First-principles data

We ran DFT (PBEsol) on a Ta substitutional on Ca (site 2 of 3) in breyite (CaSiO3) (P-1, no. 2) (1 out of 6) (remark: doubtful: two programs disagree under PBEsol) and found that its largest spin moment on one atom is 1.681 μB. We ran DFT (PBEsol) on a (101) film of Pt3Ga (about 9 Å thick, with Ni for the outermost Pt) and found that its calculated band gap is 0.00 eV.